Calculated properties

Formula & Space group & System & Theory & Remark & Result \\
\hline
triclinic C10HgMn2O10 & P-1, #2 & 1.5 GPa & r2SCAN & - & m_e* 2.31 m₀ \\
trigonal AgSnGaF6 & P3, #143 & - & HSE06 & doubtful: it includes the strain energy of another functional's geometry & formation energy -2.2 eV atom⁻¹ \\
rhombohedral CaS2C2O6Br6 & R-3, #148 & - & SevenNet-0+D3(BJ) (machine-learned potential) & - & mean atomic volume 20 Å3/atom \\
tetragonal CoRuNi2Si4 & P4mm, #99 & - & PBEsol & - & formation energy -0.6 eV atom⁻¹ \\
rhombohedral RuAlO3 & R-3, #148 & - & r2SCAN & - & calculated density 6.087 g/cm3; average nearest-neighbor distance ⟨d_NN⟩ 1.891 angstrom; lattice constant a 4.859 angstrom; c lattice constant 14.09 angstrom; mean bond length between the Ru site and its 6 nearest neighbours 2.072 angstrom \\
tetragonal Ru8Co & I4/mmm, #139 & fixed Fe8Co cell & r2SCAN & - & magnetic moment 0.5 μB per atom \\
ZrO2 & Pca21 & +3% biaxial strain in the (010) plane, other dimensions held & revTPSS & - & reciprocal of the direction-averaged inverse hole effective mass 2.306 m₀ \\
rhombohedral B13O2 & R-3m, #166 & - & LDA & doubtful: it includes the strain energy of another functional's geometry & formation energy -0.1 eV atom⁻¹ \\